Compound & Case & Method & Remark & E_f from the H-passivated site, q = +1 [eV] & E_f from the H-passivated site, q = 0 [eV] & E_f from the H-passivated site, q = -1 [eV] \\
\hline
dangling bond of Ge3≡Ge• type near the Ge(110)/GeO2 interface & 0.9 Å into Ge from interface 1, EF = E_VBM(Ge), H2 molecule reference & HSE06 & one site in one model; not checked against measurements & 1.06 & 0.83 & 0.94 \\